weberite-type Ag2MgInF7 by r2SCAN meta-GGA => electron mass (along a) 0.51 m_e, electron mass (along b) 0.53 m_e, electron mass (along c) 0.55 m_e
cesium potassium tin oxide CsKSnO3 (space group No. 63) by r2SCAN meta-GGA => electron mass (along c) 0.36 m_e, electron mass (along b) 0.45 m_e, electron mass (along a) 0.54 m_e
AgTeS2O8 (space group No. 12) by r2SCAN+rVV10 => electron mass (at 3° from a) 4.7 m_e, electron mass (along b) 11 m_e
potassium cerium copper telluride KCeCuTe3 (space group No. 63) by r2SCAN+rVV10 => electron mass (along a) 20 m_e
mercury tungsten oxide Hg2WO4 (space group No. 15) by r2SCAN meta-GGA => electron mass (at 25° from the normal to the ab plane) 0.25 m_e, electron mass (along b) 1.4 m_e, electron mass (at 3° from [10−1]) 3.6 m_e
C16H20F12O4 (space group P-1) by r2SCAN+rVV10 => electron mass (at 7° from [011]) 1.1 m_e, electron mass (at 7° from a) 2.4 m_e, electron mass (at 6° from [01−1]) 15 m_e
C3H4BN2Cl3 (space group No. 2) by r2SCAN+rVV10 => electron mass (at 6° from a) 1.9 m_e, electron mass (at 12° from the normal to the ac plane) 3.9 m_e, electron mass (at 16° from the normal to the ab plane) 8.1 m_e
Ac6TeO12 (space group No. 148) by r2SCAN meta-GGA => electron mass (in the ab plane) 0.57 m_e, electron mass (along c) 0.64 m_e
Ag10Ge3S11 (space group No. 2) by r2SCAN meta-GGA => electron mass (at 33° from [1−11]) 0.22 m_e, electron mass (at 20° from the normal to the ab plane) 0.25 m_e, electron mass (at 7° from [110]) 0.28 m_e
copper magnesium oxide Cu17Mg7O24 (space group No. 25) by r2SCAN meta-GGA => electron mass (along a) 2.8 m_e, electron mass (along c) 3.2 m_e, electron mass (along b) 8.1 m_e
sodium uranium molybdenum oxide Na2UMoO6 (space group No. 14) by r2SCAN+U => electron mass (at 2° from the normal to the ab plane) 1.2 m_e, electron mass (at 2° from a) 3.4 m_e, electron mass (along b) 3.6 m_e
La2CuSbS5 (space group Cmc21) by r2SCAN meta-GGA => electron mass (along c) 0.47 m_e, electron mass (along a) 0.66 m_e, electron mass (along b) 1.0 m_e
silver technetium bromide Ag2TcBr6 (space group No. 148) by r2SCAN+rVV10 => electron mass (in the ab plane) 2.3 m_e, electron mass (along c) 5.7 m_e
Na2DyIO6 (space group No. 14) by r2SCAN meta-GGA => electron mass (at 2° from the normal to the ab plane) 0.65 m_e, electron mass (along b) 0.69 m_e, electron mass (at 2° from a) 0.76 m_e
C6H16N2O7P2Zn (space group P-1) by r2SCAN+rVV10 => electron mass (at 10° from [110]) 0.79 m_e, electron mass (at 10° from the normal to the ab plane) 1.1 m_e, electron mass (at 16° from [1−10]) 3.7 m_e
C10H8O8Zn (space group C2/c) by r2SCAN+rVV10 => electron mass (along b) 1.4 m_e, electron mass (at 3° from the normal to the bc plane) 36 m_e
copper manganese gold oxide CuMnAu2O6 (space group No. 15) by r2SCAN+U => electron mass (at 3° from c) 0.87 m_e, electron mass (at 3° from the normal to the bc plane) 3.0 m_e, electron mass (along b) 3.7 m_e
thallium uranium fluoride Tl2UF6 (space group No. 71) by r2SCAN+U => electron mass (along a) 14 m_e
C18H12CrN3O2 (space group P-1) by r2SCAN+rVV10 => electron mass (at 19° from the normal to the ac plane) 4.7 m_e, electron mass (at 11° from c) 11 m_e, electron mass (at 4° from the normal to the bc plane) 34 m_e
YClF2 (space group No. 63) by r2SCAN meta-GGA => electron mass (along a) 0.71 m_e, electron mass (along b) 0.97 m_e, electron mass (along c) 1.9 m_e
sodium thorium bromide Na3ThBr7 (space group No. 8) by r2SCAN+rVV10 => electron mass (along b) 43 m_e
barium gadolinium silver selenide Ba2GdAg5Se6 (space group No. 12) by r2SCAN+rVV10 => electron mass (along b) 0.43 m_e, electron mass (at 15° from a) 0.76 m_e, electron mass (at 15° from the normal to the ab plane) 2.9 m_e
C8H18O4S4 (space group No. 15) by r2SCAN+rVV10 => electron mass (at 20° from a) 12 m_e, electron mass (along b) 16 m_e, electron mass (at 20° from the normal to the ab plane) 25 m_e
strontium lanthanum selenide SrLa2Se4 (space group No. 63) by r2SCAN+rVV10 => electron mass (along a) 0.38 m_e, electron mass (along b) 0.88 m_e, electron mass (along c) 1.9 m_e
rubidium yttrium zinc chloride RbYZnCl6 (space group No. 163) by r2SCAN+rVV10 => electron mass (in the ab plane) 1.1 m_e
neptunium chloride NpCl4 (space group No. 12) by r2SCAN+rVV10 => electron mass (along b) 4.9 m_e, electron mass (at 3° from a) 9.8 m_e
KHC2O4 (space group No. 14) by r2SCAN+rVV10 => electron mass (at 6° from [101]) 1.3 m_e, electron mass (at 22° from [10−1]) 2.1 m_e, electron mass (along b) 7.2 m_e
tetragonal CsPb2Cl5 (space group I4/mcm) by r2SCAN+rVV10 => electron mass (in the ab plane) 0.51 m_e, electron mass (along c) 17 m_e
Mg5TeSe4 (space group No. 156) by r2SCAN+rVV10 => electron mass (in the ab plane) 0.23 m_e, electron mass (along c) 0.35 m_e
Cu2HfS3 (space group P21/m) by r2SCAN+rVV10 => electron mass (along b) 0.34 m_e, electron mass (at 7° from c) 1.1 m_e, electron mass (at 7° from the normal to the bc plane) 6.7 m_e
rubidium erbium actinium selenide Rb3ErAc2Se6 (space group No. 12) by r2SCAN+rVV10 => electron mass (along b) 0.50 m_e, electron mass (at 5° from the normal to the bc plane) 0.54 m_e, electron mass (at 5° from c) 0.67 m_e
bismuth iron titanium oxide Bi5FeTi3O15 (space group No. 8) by r2SCAN+U => electron mass (along b) 1.4 m_e, electron mass (along a) 1.6 m_e